First-principles data

formula & case & method & remark & initial-state contribution to the Zn 1s binding energy shift from the average over Zn atoms in the defect-free film [eV] & initial-state Zn 1s core-level shift (CLS) from the same atom's binding energy in the pristine structure [eV] \\
\hline
InGaZnO4 (amorphous) & Zn atom (bonded to 5 O; 3.73 Å from the defect) at an O vacancy (charge +2; the missing O was bonded to 2 In, 1 Ga and 1 Zn; nearest metals Ga at 2.2 Å, Zn at 2.4 Å, In at 2.4 Å, In at 3.0 Å and Zn at 3.4 Å) & DFT (r2SCAN) & not checked against measurements; a learned potential made the glass; without the cell's charged background, about 0.2 eV higher per unit of positive charge; with the core hole its sign may differ & -0.08 & 0.12 \\